Computed values

BiVO4 in Pbcn, (010) surface, 11.9 Å film; r2SCAN+rVV10; specific surface energy: 0.50 J/m2
Ti2MnIn in P4/mmm, (110) surface, 4.3 Å film; HISS (remark: doubtful: it includes the strain energy of another functional's geometry); specific surface energy: 2.10 J/m2
TiNbSi₄(001) slab in C2/m, film thickness 7.2 Å; LDA (remark: doubtful: it includes the strain energy of another functional's geometry); specific surface energy: 1.97 J/m2
Zr₂Zn₂GaAl(11-20) slab in P-6m2, film thickness 8.5 Å; HSE06 (remark: doubtful: it includes the strain energy of another functional's geometry); specific surface energy: 1.70 J/m2
Sc₃Rh₂Ag(110) slab in P4/mmm, film thickness 9.0 Å; PBEsol; specific surface energy: 1.50 J/m2
Ca₂BiAs(110) slab in P4/mmm, film thickness 10.0 Å; PBEsol; specific surface energy: 0.61 J/m2
YSc₂Al(110) slab in P4mm, film thickness 9.4 Å; PET-OMat-S (machine-learned potential); specific surface energy: 0.98 J/m2
YNbN₂(11-20) slab in P6₃/mmc, film thickness 6.3 Å; PBEsol; specific surface energy: 2.57 J/m2
MgHg2Te3 in Cmc21, (100) surface, 20.6 Å film; HISS (remark: doubtful: it includes the strain energy of another functional's geometry); specific surface energy: 0.13 J/m2
SrMgAuAg(11-20) slab in R3m, film thickness 14.0 Å; PBEsol; specific surface energy: 0.81 J/m2
MgTiIrGa in F-43m, (110) surface, 19.7 Å film; LDA (remark: doubtful: it includes the strain energy of another functional's geometry); specific surface energy: 1.95 J/m2
Pd₃Zn₂Al₂(0001) slab in R-3m, film thickness 6.8 Å; MACE-MPA-0 (machine-learned potential); specific surface energy: 1.02 J/m2
Au₃Ag₃Ga(10-10) slab in P6₃/m, film thickness 13.1 Å; r2SCAN (remark: doubtful: it includes the strain energy of another functional's geometry); specific surface energy: 0.84 J/m2
CdGa₂HfO₆(10-10) slab in P-3m1, film thickness 11.9 Å; HSE06; specific surface energy: 0.25 J/m2
Mo₂Cr(0001) slab in P-3m1, film thickness 7.9 Å; SOGGA; specific surface energy: 3.53 J/m2
KIrF₆ (potassium hexafluoroiridate(V)) in R-3m, (11-20) slab, film thickness 7.6 Å; HSE06; specific surface energy: 0.06 J/m2